Computed values

gas-phase abstraction Sc(MeCp)3 + CH3 → Sc(cyclo[C(CH2)CHCHCHCH])(MeCp)2 + CH4 | PW6B95-D3(BJ)//ωB97X-D3(BJ) (remark: the same calculation in ωB97M-V missed its lab check on activation energies) | enthalpy barrier at 298 K with respect to the free reactants on the doublet potential energy surface: 25.6 kJ mol⁻¹
the gas-phase oxidative addition RuH2(PF3)3 + CH3CH2I → RuH2(C2H5)I(PF3)3 | PBE0-D3(BJ)//ωB97X-D3(BJ) (remark: the same calculation in ωB97M-V missed its lab check on activation energies; backside and radical paths weren't searched) | activation enthalpy at 298 K relative to the separated reactants on the singlet surface: 62.4 kJ mol⁻¹
the gas-phase ligand exchange Rh(C2H4)2(acac) + Si2H6 → RhH(C2H4)2 + CH3C(O)CHC(CH3)OSiH2SiH3, acac: acetylacetonate | r2SCAN-D4//ωB97X-D3(BJ) (remark: not checked against measurements; the saddle lies below the separated products) | activation enthalpy at 298 K relative to the separated reactants on the singlet surface: 79.5 kJ mol⁻¹
the gas-phase ligand exchange PtH2(MeCp)(CH3) + BH3 → PtH3(MeCp) + BH2CH3 | PBE0-D3(BJ)//ωB97X-D3(BJ) (remark: not checked against measurements) | activation enthalpy at 298 K relative to the separated reactants on the singlet surface: 47.3 kJ mol⁻¹
gas-phase protolysis Sc(MeCp)3 + HI → Sc(MeCp)2I + MeCpH, MeCpH: 1-methylcyclopentadiene | PW6B95-D3(BJ)//ωB97X-D3(BJ) (remark: the same calculation in ωB97M-V missed its lab check on activation energies) | activation enthalpy at 298 K relative to the separated reactants on the singlet surface: 2.2 kJ mol⁻¹
gas-phase reaction HfCl3F + HF → HfCl2F2 + HCl | ωB97M-V//ωB97X-D3(BJ) (remark: this method missed its lab check on activation energies) | activation enthalpy at 298 K relative to the separated reactants on the singlet surface: -8.4 kJ mol⁻¹
the gas-phase protolysis Si(CH3)(N(CH3)2)(OCH3)2 + CH3OH → Si(N(CH3)2)(OCH3)3 + CH4 | PBE0-D3(BJ)//ωB97X-D3(BJ) (remark: the same calculation in ωB97M-V missed its lab check on activation energies) | activation enthalpy at 298 K relative to the separated reactants on the singlet surface: 155.1 kJ mol⁻¹
gas-phase reaction Ti(CH3)Cl3 + HI → Ti(CH3)Cl2I + HCl | CCSD(T)//ωB97X-D3(BJ) (remark: the same calculation in ωB97M-V missed its lab check on activation energies; its basis overbinds saddles with such heavy atoms, so the barrier is probably too low) | activation enthalpy at 298 K relative to the separated reactants on the singlet surface: 53.7 kJ mol⁻¹
the gas-phase reaction Ru(acac)2(CO) + SiH3NHSiH3 → RuH(N(SiH3)2)(acac)2(CO), second reactant: a molecular model of an imide bridge; surface modeled: silicon nitride; acac: acetylacetonate | ωB97M-V//ωB97X-D3(BJ) (remark: not checked against measurements) | activation enthalpy at 298 K relative to the separated reactants on the singlet surface: 115.5 kJ mol⁻¹
reaction of MoI4 with SiHCl3 to form Mo(SiCl3)I3 and HI in the gas phase | PBE0-D3(BJ)//ωB97X-D3(BJ) (ωB97X-V for some structures) (remark: not checked against measurements) | transition-state enthalpy relative to the separated reactants at 298 K for the triplet pathway: 102.2 kJ mol⁻¹
gas-phase protonolysis of the In–Cp bond in CpIn by CH3CH2OH, giving In(CH3CH2O) + CpH | r2SCAN-D4//ωB97X-D3(BJ) (remark: the same calculation in ωB97M-V missed its lab check on activation energies; the saddle lies below the separated products) | activation enthalpy at 298 K relative to the separated reactants on the singlet surface: 37.4 kJ mol⁻¹
gas-phase formation of SiH(CH2CH3)3 and Zn(C2H5)Cl from SiHCl(CH2CH3)2 and Zn(C2H5)2 via ligand exchange | PW6B95-D3(BJ)//ωB97X-D3(BJ) (remark: not checked against measurements) | activation enthalpy at 298 K relative to the separated reactants on the singlet surface: 90.0 kJ mol⁻¹
gas-phase reaction Ta(CH3)(OH)2Cl2 + H2O → Ta(OH)3Cl2 + CH4 | r2SCAN-D4//ωB97X-D3(BJ) (remark: the same calculation in ωB97M-V missed its lab check on activation energies) | activation enthalpy at 298 K relative to the separated reactants on the singlet surface: 2.9 kJ mol⁻¹
the gas-phase protolysis RhClF5 + HCl → RhCl2F4 + HF | PBE0-D3(BJ)//ωB97X-D3(BJ) (remark: the same calculation in ωB97M-V missed its lab check on activation energies) | ΔH_act at 298 K (quartet PES, separated reactants as zero): -31.2 kJ mol⁻¹
gas-phase ligand exchange NbH3Cp2 + SiH2Cl2 → NbH2Cp2Cl + SiH3Cl | ωB97M-V//ωB97X-D3(BJ) (remark: not checked against measurements; part of the path wasn't followed, so the barrier may be higher) | activation enthalpy at 298 K relative to the separated reactants on the singlet surface: 92.7 kJ mol⁻¹
gas-phase reaction Hf(CH3O)4 + N2H4 → Hf(NH2NH)(CH3O)3 + CH3OH | PW6B95-D3(BJ)//ωB97X-D3(BJ) (remark: the same calculation in ωB97M-V missed its lab check on activation energies; the saddle lies below the separated products) | activation enthalpy at 298 K relative to the separated reactants on the singlet surface: 9.6 kJ mol⁻¹
gas-phase addition of SiH4 to Mo((CH3)3CN)2(N(CH3)2)2 giving Mo((CH3)3CNH)((CH3)3CN)(N(CH3)2)2(SiH3) | r2SCAN-D4//ωB97X-D3(BJ) (remark: not checked against measurements) | activation enthalpy at 298 K relative to the separated reactants on the singlet surface: 154.6 kJ mol⁻¹